Computed values

gas-phase reaction Sn(tBu)Cl3 → SnCl3 + tBu; a collision-limit estimate on ωB97M-V//PBE0-D3(BJ) (remark: not checked against measurements); upper limit of log10 k∞ (k∞ in s⁻¹) at 200 °C -7.8; upper limit of log10 k∞ (k∞ in s⁻¹) at 300 °C -2.9; upper limit of log10 k∞ (k∞ in s⁻¹) at 400 °C 0.6
bare Ru(0001), reaction HfCp(OMe)3 → Hf(C5H5)(OMe)2* + OMe* (HfCp(OMe)3 = (cyclopentadienyl)trimethoxohafnium) at a full inhibitor layer of (dimethylamino)trimethylsilane (bound by SiMe3(NMe2) → SiC5H14N* + ½ H2; 1.9 per nm²), 1.57 nm² cell; rev-vdW-DF2//r2SCAN+rVV10 (remark: not checked against measurements; from a constrained structure, not a true saddle; the inhibitors move aside, over an unknown barrier); transition-state energy relative to the separated reactants 0.07 eV; change in transition-state energy due to the inhibitor (inhibited − uninhibited, most favorable site on each) 1.93 eV
gas-phase oxygen transfer Ir(acac) + N2O → IrO(acac) + N2, acac: acetylacetonate; ωB97X-D3(BJ); ΔSr(T = 298 K, P = 1 bar) 12.4 J/(mol K); reaction zero-point energy change ΔE_ZPE -8.7 kJ/mol
amorphous Si₃N₄ with NH₂ and NH surface densities of 4.3 and 4.3 nm⁻², etch step (*N)2(*NH)Si(NH2) + H2O(g) → (*N)(*NH)Si(NH2)(OH) + *NH (H2O breaking the Si-N back bond (to *N)), reacting Si initially has N nearest neighbors at 1.71, 1.71, 1.81 and 1.85 Å and loses its bond to the one at 1.85 Å, 1.16 nm² cell; r2SCAN+rVV10 (remark: one patch of a glass that a learned potential made; one site of one small amorphous model; the surface is metastable, as it has a lower form); vacuum-referenced highest occupied eigenvalue of the slab prior to the step -4.52 eV; slab conduction band minimum (CBM) including surface states, relative to vacuum, before reaction -0.78 eV; dipole change Δμ per cell along the outward surface normal (TS minus starting surface) -0.17 e Å; net charge on the reacting N atom at the transition state from Hirshfeld population analysis -0.35 e